Hg₃Cd₃Mg₂Se₂Te₆ (P1, #1)
functional: PBEsol
remark: doubtful: it relaxed to a cell whose proportions differ from the given one's by over 8%
E_f: -0.41 eV/atom